First-principles data

The reaction O-Hf(C5H5)(NMe2)2* + H → O-Hf(C5H5)(NMe2)(NMeCH2)* + H2 (hydrogen abstraction by a radical; following O-H* + HfCp(NMe2)3 → O-Hf(C5H5)(NMe2)2* + HNMe2; the grafted Hf is bonded to one O of the surface) on α-cristobalite SiO2(101) with 4.9 single silanols per nm² (1.63 nm² cell) was studied in HSE06-D3(BJ)//r²SCAN+rVV10 (remark: not checked against measurements), where its activation barrier (from the adsorbed state) equals 0.03 eV, its transition-state energy (relative to the separated reactants) equals 0.09 eV, its reverse barrier (from the adsorbed products) equals 0.66 eV and its overall barrier (largest rise from any state to a later one, desorption included) equals 0.09 eV.
Within rev-vdW-DF2, MeSH adsorbed on Ru(0001), with a quarter layer of O in hcp hollows (2×2) (coverage 0.99 per nm², intact) (remark: not checked against measurements) is found to have an adsorption energy (negative if bound) of -1.50 eV.
Within HSE06, chlorine incorporated in place of oxygen in the amorphous InGaZnO<sub>4</sub> network (avg. over sites) (remark: a learned potential made the glass; not checked against measurements; some of its traps are shallow in r2SCAN, and may ionise in a larger cell) is found to have a transition level below conduction band (+1/-1) of -0.67 eV.
An inhibitor layer of iodoethane (bound by EtI → C2H5* + I*) on amorphous HfO2 with 6.7 OH per nm² (1.19 nm² cell) was studied in optB88-vdW//r²SCAN+rVV10 (remark: r2SCAN+rVV10 missed its lab check on layers' densities and losses; one patch of a glass that a learned potential made), where its saturation coverage (until sites run out or further molecules gain over 0.5 eV less than the first) equals 1.7 molecules per nm².
the Al(CH<sub>3</sub>)Cl<sub>2</sub>/Mo(321) adsorption system was studied in detailed balance with unit sticking on optB88-vdW//rev-vdW-DF2 (remark: the same calculation in rev-vdW-DF2 missed its lab check on binding energies; some starts fell apart, so it may be short-lived), where its log10 of the desorption rate constant in s⁻¹ (200 °C) equals -13.9, its log10 of the desorption rate constant in s⁻¹ (300 °C) equals -8.4 and its log10 of the desorption rate constant in s⁻¹ (400 °C) equals -4.6.
Within HISS, substitutional tin (Sn_In) with additional hydrogen near the a-HfO<sub>2</sub>/a-In<sub>3</sub>GaZn<sub>2</sub>O<sub>8</sub> heterointerface (z = 6.6 Å into amorphous In<sub>3</sub>GaZn<sub>2</sub>O<sub>8</sub>, with z = 0 at interface 1) (remark: one site in one model; not checked against measurements) is found to have a binding energy (positive if bound) relative to a free H atom (Fermi level at the VBM of amorphous In3GaZn2O8) of 5.62 eV, a binding energy (positive if bound) relative to a free H atom (Fermi level at mid-gap of amorphous In3GaZn2O8) of 4.02 eV and a binding energy (positive if bound) relative to a free H atom (Fermi level at the CBM of amorphous In3GaZn2O8) of 2.43 eV.
Within transition-state theory on optB88-vdW//r²SCAN+rVV10, MoCl5 adsorbed on a full inhibitor layer of 1-hexyne (bound by BuCCH → C6H9* + ½ H2; 5.6 per nm²), less one molecule per cell, on clean TiN(100) (1.78 nm² supercell, gas pressure 10 Pa) (remark: not checked against measurements; the adsorbed precursor is ionized, so this holds only at about one per cell; with estimated vibrations) is found to have a log10 of the equilibrium fractional coverage by the intact molecule, ignoring reactions (400 °C) of -1.9.
The reaction SnCl4(g) + H* → SnCl3* + HCl(g) (exchange with a surface group; the two bonds swap partners) at a surface Si atom on H-covered Si(110) (surface supercell of 1.25 nm²) was studied in RPBE//r²SCAN+rVV10 (remark: not checked against measurements), where its adsorption energy before reaction (negative if bound) equals 0.19 eV, its reaction energy (from the separated reactants to the separated products) equals 0.40 eV, its reaction energy (from the separated reactants to the adsorbed products, before desorption) equals 0.42 eV and its desorption energy of the gaseous product equals -0.03 eV.
the gas-phase dissociative electron attachment e⁻ + Ni(EtCp)H → NiH + EtCp⁻ was studied in r²SCAN-D4//ωB97X-D3(BJ) (remark: not checked against measurements), where its thermochemical threshold energy at 0 K equals 1.47 eV.